Q: What does PBEsol give for elpasolite Cs₂NaYBr₆ (+1.6% biaxial strain parallel to (001))?
A: The theoretical energy band gap is 4.16 eV.

Q: What does PBEsol give for La₃Au₃Sb₂AsH₃ in R3?
A: The C33 is 97.15 GPa, the C44 is 53.24 GPa, the νH is 0.269, the isotropic aggregate VP is 3.891 km s⁻¹, the transverse sound velocity vt of the polycrystalline aggregate is 2.186 km s⁻¹ and the Debye temperature ΘD from the average sound velocity is 269.4 K.

Task: estimate the r2SCAN+D3(BJ) result for NbSn₂S₄Se₂ in P3m1.
Answer: ρ 4.920 g/cm^3, ⟨dNN⟩ 2.603 angstrom, lattice parameter along the a axis 3.535 angstrom, unit cell dimension c 19.23 angstrom and average Sn-site bond length (6 nearest neighbors) 2.596 angstrom

Task: estimate the PBEsol result for TiNb₆In in Amm2.
Answer: cell volume per atom 17.8 A^3/atom

Q: What does r2SCAN+D3(BJ) give for Hg₃SiS₂F₆ in P3̄m1?
A: The heat of formation is -1.98 eV/atom.

Task: estimate the r2SCAN result for Gd₃InO in Pm3̄m.
Answer: theoretical energy band gap 0.00 eV

Q: What does PET-OMat-S (machine-learned potential) give for Ru₄Co₂MnNi in Amm2?
A: The lowest zone-centre optic mode frequency (negative when imaginary) is 102.7 1/cm.

Q: What does LDA (VWN) give for CaCu in Pm3̄m (at the lattice parameters of CaZn)?
A: The electronic DOS in a window of about ±0.2 eV centered on the Fermi energy is 0.825 states/eV per atom and the mean magnitude of the group velocity on the Fermi surface is 5.598 10⁵ m/s.

Q: What does r2SCAN give for In₂CoNiSb₂ in R3m?
A: The heat of formation is -0.11 eV/atom.

Task: estimate the HLE16 result for C₁₃H₁₀N₄O₅ in C2 (remark: doubtful).
Answer: CBM effective mass 6.79 m_0

Task: estimate the HSE12s result for AlBN2 in P-6m2.
Answer: theoretical energy band gap 3.86 eV

Q: What does MACE-MPA-0 (machine-learned potential) give for CaAuIn3 in I4mm?
A: The B0 is 46 GPa.

Task: estimate the rVV10 result for Cu₂RhCo₄Ni in P4/mmm (remark: without LO-TO splitting).
Answer: top zone-centre optical mode 266 1/cm

Task: estimate the PBEsol result for LaC2 in C2/m (on the lattice of YC2).
Answer: electronic DOS in a window of about ±0.2 eV centered on the Fermi energy 0.222 states/eV per atom

Task: estimate the PBEsol result for Pd₂AgSn in P4/mmm (at the lattice parameters of Pd₂CuSn).
Answer: electronic DOS in a window of about ±0.2 eV centered on the Fermi energy 0.418 states/eV per atom, mean magnitude of the group velocity on the Fermi surface 6.558 10⁵ m/s, isotropic shear modulus μ (Hill approximation) 65.35 GPa, aggregate Young's modulus Y (VRH) 179.3 GPa, C11 291.0 GPa and C12 196.3 GPa

Task: estimate the r2SCAN-L result for BaMn₂Si₂ in I4/mmm.
Answer: net spin moment 0.00 μB per atom